{"formula": "clean Si(001)-2×1, with its top layer of Sb", "case": "neutral In atom on Si's site, 2.36 nm² cell", "xc": "r2SCAN+rVV10", "remark": "includes a rearrangement of the surface", "mean length of the In atom's bonds to the host (in the third atomic layer (under a dimer row)) [Å]": 2.54}
{"formula": "clean (001) surface of GaAs in the β2(2×4) structure", "case": "neutral In atom on Ga's site, slab model with a 2.55 nm² lateral cell", "xc": "r2SCAN+rVV10", "mean length of the In atom's bonds to the host (in the second atomic layer (a fourfold site)) [Å]": 2.67, "mean length of the In atom's bonds to the host (in the second atomic layer (a threefold site)) [Å]": 2.59, "mean length of the In atom's bonds to the host (in the fourth atomic layer) [Å]": 2.66, "mean length of the In atom's bonds to the host (in the sixth atomic layer) [Å]": 2.60}